Simulation summary

When Cs2LiCeCl6 elpasolite is calculated with PBEsol, the energy to lift an f electron into the empty bands, in the Hubbard-I limit is 3.7 eV.
We ran PBEsol on Yb3AlC (space group Pm-3m) and found that its energy to lift an f electron into the empty bands, in the Hubbard-I limit is 5.7 eV.
We ran PBEsol on YbTiN2 (space group R-3m) and found that its energy to lift an f electron into the empty bands, in the Hubbard-I limit is 5.4 eV.